Calculated properties

Arsenic at the cadmium position in zincblende cadmium(II) telluride (No. 216) was studied in DD-RSH-CAM (remark: a lower state may be missing; a further charge may be stable), where its maximum stable charge state, q_max equals 1 e and its lowest stable defect charge state equals -1 e.

the SiH4* → SiH3* + H* step on Si-terminated NbSi2(10-12) at a N(CH3)2 precoverage of 3.9 nm⁻² (in-plane cell area 1.53 nm²) was studied in harmonic transition-state theory on rev-vdW-DF2 (remark: this method missed its lab check on clean surfaces' barriers; the layer rearranges into a higher form than its reference, and a lower one may exist; it may split as it lands), where its log₁₀ of the forward rate constant kf (s⁻¹) at 200 °C equals 13.0, its log₁₀ of the forward rate constant kf (s⁻¹) at 300 °C equals 13.1 and its log₁₀ of the forward rate constant kf (s⁻¹) at 400 °C equals 13.1.

Within rev-vdW-DF2, the elementary step SiCl3N(C(CH3)(NCH(CH3)2))(CH(CH3)2)(ads) → iPr-amd(ads) + SiCl3(ads) on NiSi(010) with Ni/Si termination, indexed with axes b < a < c (iPr-amd: N,N'-diisopropylacetamidinate) (remark: not checked against measurements; a lower, chelated state may have been missed) is found to have a ΔrE for separately adsorbed species of -1.43 eV.

Ge on Al's site next to Y on Al's site in wurtzite AlN (P63mc) (charge 0, spin 1/2, about C1 symmetry, nucleus: Y with 5 N at 2.16 to 2.93 Å, part of the defect, 2.92 Å from the atom with the most spin) was studied in HSE06 (remark: this charge is never the stable one; the isotropic part lacks core polarization), where its isotropic hyperfine constant a of yttrium-89 equals -18.1 MHz and its ⁸⁹Y dipolar hyperfine coupling constant T (A∥ = A_iso + 2T) equals -6.55 MHz.